Si vacancy close to the SiO2/4H-SiC interface, SiO2 covering both polar faces of the 4H-SiC, 5.8 Å into the 4H-SiC from interface 1, the Si face, (0001), of 4H-SiC against SiO2, at a site bonded to 4 C by hybrid DFT (HSE06) (remark: one site in one model; a metastable level; the defect moves or rebonds away from this site; this method missed its lab check) => transition level above valence band of 4H-SiC (0/-1) 2.47 eV, transition level below conduction band of 4H-SiC (0/-1) 0.67 eV, transition level above valence band of amorphous SiO2 (0/-1) 4.56 eV, transition level below conduction band of amorphous SiO2 (0/-1) 2.92 eV